According to RPA@r2SCAN, tetragonal Ti5ZnSi2 in I4/mmm, No. 139 has a ΔEf of -0.28 eV/atom.
At the Stillinger-Weber (force field) level, triclinic ordered Cd0.5Hg0.5Se0.25Te0.75 in P1, No. 1 shows a volume of 32.3 Å3/atom.
At the r2SCAN+SOC level, rhombohedral Pd4Tl3 in R-3, No. 148 shows a mean density of states in a window of roughly ±0.4 eV centred on EF of 0.365 states/eV per atom.
According to GGA-PBEsol, tetragonal Ta8Pt in I4/mmm, No. 139 has a volume of 17.3 Å3/atom.
According to HSE06+D3(BJ), trigonal Zr2VS4Se2 in P3m1, No. 156 has a maximum local spin moment of 1.313 Bohr magnetons.
At the BEEF-vdW level, hcp aluminum shows a mean density of states in a window of roughly ±0.2 eV centred on EF of 0.425 states/eV per atom and an average electron speed at the Fermi level of 14.54 10⁵ m/s.
At the r2SCAN meta-GGA level, monoclinic SrTaH7 in P2_1/m, No. 11 (remark: doubtful) shows a harmonic average of the effective mass of holes over crystal directions of 1.336 m_e.
According to GGA-PBEsol, tetragonal Ti4RuRh in P4/mmm, No. 123 has a reflectance (589 nm) of 61.83 %, an optical constant n at 589 nm of 4.222, an extinction coefficient at 589 nm of 4.120, an optical constant n at 193 nm of 0.973 and an extinction coefficient at 193 nm of 2.610.